{"formula": "Bi5 La3 Mn1", "sg": "P63/mcm", "xc": "r2SCAN+DMFT at 600 K with a fixed double counting", "DMFT magnetic-ion character of the band-edge states (lesser of the two edge values, 0 if there is no gap or a broad band defines it) [%]": 0.00, "site-averaged persistent magnetic moment μ_Mn in DMFT [μ_B]": 3.72}